First-principles data

Compound & Symmetry & Theory & Result \\
\hline
P-4m2 HgCdTe2(100) [zincblende (110)] on Fd-3m Mg2GeO4(110) & - & r2SCAN+rVV10 with HSE06 band edges & valence band offset ΔEv (positive if lower in Mg2GeO4) 3.41 eV; conduction band offset ΔEc (positive if lower in Mg2GeO4) -1.41 eV \\
F-43m GaP(110)/Pnnm RuSb2(110) & - & r2SCAN+rVV10 & ideal work of separation 0.772 J/m2; shortest distance across the interface 2.49 angstrom; interface dipole Δ 0.528 eV \\
AlFe7 & I4/mmm & r2SCAN & net spin moment 2.2 μ_B/atom \\
CdSe(0001) covered by TiSi & - & r2SCAN & interfacial energy per unit area (γ_int) 0.350 J/m2 \\